Simulation summary

Compound, Symmetry, Case, measured, Method, "Calculated direct gap Eg,dir [eV]"
SnC, P6_3mc, -0.8% uniaxial strain along [11-20], -, HSE06@PBE, 1.574
ZnS, P4_2/mnm, -, "ZnS (sphalerite, F-43m): band gap 3.6 eV", DD-r2SCANH, 3.949
pyrite-type CoPS, -, -, -, r2SCAN meta-GGA, 1.706
Ga2Al4P3As3, Pm, "-1.5% biaxial strain in the (001) plane, other dimensions held", -, mBJ, 1.995